{"compound": "KLiTe₂Zn(100) slab", "space_group": "#119", "system": "17.3-Å-thick slab", "method": "PET-OMat-S (machine-learned potential)", "surface energy σ [J m-2]": 0.30}
{"compound": "CN₃Nb₂Zr₂(112̄0) slab", "space_group": "#160", "system": "6.4-Å-thick slab", "method": "HSE06", "remark": "doubtful: it includes the strain energy of another functional's geometry", "surface energy σ [J m-2]": 2.79}
{"compound": "CuF₆Pb(112̄0) slab", "space_group": "#148", "system": "10.8-Å-thick slab", "method": "MS-PBEl", "remark": "doubtful: it includes the strain energy of another functional's geometry", "surface energy σ [J m-2]": 0.36}
{"compound": "Nb2W6Mo3", "space_group": "C2/m", "system": "(110) surface, 8.8 Å film", "method": "PET-OMAD-S (machine-learned potential)", "surface energy σ [J m-2]": 3.27}